We ran HSE06 hybrid DFT on monoclinic FeRuSb<sub>4</sub> in P2/m and found that its calculated bandgap is 0.00 eV.